DFT results

Crystal & Symmetry & Functional & Result & observed \\
\hline
Zr2InPbC & P-3m1, #164 & r2SCAN+rVV10 & crystal density 8.39 g/cm^3; cohesive energy per atom 5.69 eV per atom; electronic density of states at the Fermi level N(EF) 0.362 per eV per atom & - \\
Li2AgMg2In3S8 & P-4 & DFT-r2SCAN & crystal density 3.44 g/cm^3; energy relative to competing phases 12 meV atom⁻¹; cohesive energy per atom 3.64 eV per atom & - \\
ZrPtIn & F-43m, #216 & DFT-r2SCAN & crystal density 10.11 g/cm^3; energy relative to competing phases 65 meV atom⁻¹; cohesive energy per atom 5.46 eV per atom; electronic density of states at the Fermi level N(EF) 1.26 per eV per atom & - \\
CaPuO4 & R-3m, #166 & DFT-PBEsol & crystal density 7.86 g/cm^3; energy relative to competing phases -51 meV atom⁻¹; electronic density of states at the Fermi level N(EF) 1.04 per eV per atom & - \\
ScSiSe & P4/nmm, #129 & DFT-r2SCAN & crystal density 4.47 g/cm^3; cohesive energy per atom 4.87 eV per atom; electronic density of states at the Fermi level N(EF) 0.352 per eV per atom & - \\
Fe2MnSn & Cmcm, #63 & DFT-r2SCAN & crystal density 8.08 g/cm^3; energy relative to competing phases 72 meV atom⁻¹; cohesive energy per atom 3.90 eV per atom; electronic density of states at the Fermi level N(EF) 0.78 per eV per atom & - \\
VS2 & P3, #143 & r2SCAN+rVV10 & crystal density 3.48 g/cm^3; energy relative to competing phases 35 meV atom⁻¹; cohesive energy per atom 4.72 eV per atom; electronic density of states at the Fermi level N(EF) 0.25 per eV per atom & - \\
Ag7MnO12 & F-43m, #216 & DFT-r2SCAN & crystal density 6.58 g/cm^3; energy relative to competing phases 77 meV atom⁻¹; cohesive energy per atom 3.21 eV per atom; electronic density of states at the Fermi level N(EF) 0.45 per eV per atom & - \\
EuAg15CdIn15Se16S16 & P1 & r2SCAN+rVV10 & crystal density 5.36 g/cm^3; energy relative to competing phases 30 meV atom⁻¹; cohesive energy per atom 3.44 eV per atom & - \\
rock-salt CaSe & Fm-3m & r2SCAN+rVV10 & crystal density 3.83 g/cm^3; energy relative to competing phases -394 meV atom⁻¹; cohesive energy per atom 4.79 eV per atom & density = 3.8 g/cm³ (cubic, 298 K), cohesive energy = 776 kJ/mol (heats of formation) \\
YCoSi2 & Cmcm & DFT-r2SCAN & crystal density 5.26 g/cm^3; energy relative to competing phases -6 meV atom⁻¹; cohesive energy per atom 5.29 eV per atom; electronic density of states at the Fermi level N(EF) 0.44 per eV per atom & - \\
Pt2GaGe & Pmc21 & DFT-r2SCAN & crystal density 13.68 g/cm^3; energy relative to competing phases -25 meV atom⁻¹; cohesive energy per atom 5.14 eV per atom; electronic density of states at the Fermi level N(EF) 0.21 per eV per atom & - \\
Sr3Ta2O8 & C2/c & DFT-r2SCAN & crystal density 6.29 g/cm^3; energy relative to competing phases 68 meV atom⁻¹; cohesive energy per atom 6.63 eV per atom & - \\
SnTaWO7 & P21/m, #11 & DFT-r2SCAN & crystal density 7.57 g/cm^3; energy relative to competing phases 199 meV atom⁻¹; cohesive energy per atom 6.15 eV per atom; electronic density of states at the Fermi level N(EF) 0.13 per eV per atom & - \\
Cs2Pt3In5 & R-3m, #166 & r2SCAN+rVV10 & crystal density 8.16 g/cm^3; energy relative to competing phases 16 meV atom⁻¹; cohesive energy per atom 3.77 eV per atom; electronic density of states at the Fermi level N(EF) 0.22 per eV per atom & - \\
TiO2 & Pbcn, #60 & DFT-r2SCAN & crystal density 4.28 g/cm^3; energy relative to competing phases 16 meV atom⁻¹; cohesive energy per atom 6.77 eV per atom & TiO2 (rutile, P42/mnm): cohesive energy = 6.63 eV per atom; TiO2 (tetragonal): density = 4.25 g/cm³ (theoretical (fully dense)) \\
Mg2CdBe2Te5 & Cc, #9 & r2SCAN+rVV10 & crystal density 4.72 g/cm^3; energy relative to competing phases 35 meV atom⁻¹; cohesive energy per atom 3.19 eV per atom & - \\
TlGaCl6 & P-1, #2 & r2SCAN+rVV10 & crystal density 3.92 g/cm^3; energy relative to competing phases 26 meV atom⁻¹; cohesive energy per atom 2.78 eV per atom & - \\
Y3AlC3 & Pnma, #62 & DFT-r2SCAN & crystal density 4.99 g/cm^3; energy relative to competing phases 98 meV atom⁻¹; cohesive energy per atom 5.96 eV per atom & - \\
TlOCl & Pmmn, #59 & optB86b-vdW & crystal density 6.61 g/cm^3 & - \\
Ba2WMoO8 & I-4 & DFT-r2SCAN & crystal density 5.62 g/cm^3; energy relative to competing phases 0 meV atom⁻¹; cohesive energy per atom 6.18 eV per atom & - \\
K2NaSc9In6Se18 & Cmcm & DFT-r2SCAN & crystal density 4.75 g/cm^3; energy relative to competing phases 33 meV atom⁻¹; cohesive energy per atom 4.27 eV per atom & - \\
SbSCl & R3m, #160 & r2SCAN+rVV10 & crystal density 3.93 g/cm^3; energy relative to competing phases 100 meV atom⁻¹; cohesive energy per atom 2.98 eV per atom & - \\
rock-salt AmTe & - & DFT-r2SCAN & crystal density 9.06 g/cm^3; energy relative to competing phases -175 meV atom⁻¹; cohesive energy per atom 4.00 eV per atom; electronic density of states at the Fermi level N(EF) 0.17 per eV per atom & - \\